PBEsol ΔSCF on r²SCAN+rVV10 geometries run on amorphous SiO2 with 4.1 Si-CH3 groups/nm², surface C atom (bonded to 3 H, and to C of the adsorbate; 0.8 Å below the adsorbate-free surface's top heavy atom) beside reacted C2H4 (turned into C3H7 (with CH3 from the slab, on Si)), 0.69 nm⁻² coverage (remark: its lab check passed, but had no case like this; one small patch, and a learned potential made the glass; other products may be lower) finished: carbon 1s ionisation energy referred to the adsorbate-free surface's vacuum level after calibration against a single measured line = 289.49 eV